[HSE06 on r2SCAN geometries] amorphous phase of InGaZnO4 (270 K/ps quench), O atom (bonded to 2 In, 1 Ga and 1 Zn; 2.93 Å from the defect) at an O vacancy (charge +2; the missing O was bonded to 1 In, 1 Ga and 2 Zn; nearest metals Ga at 2.2 Å, In at 2.4 Å, Zn at 2.7 Å, Zn at 2.9 Å and Ga at 3.3 Å) (remark: such values missed their lab check; a learned potential made the glass; the sign means little, as η is near 1): quadrupole coupling C_Q of ¹⁷O = -4.46 MHz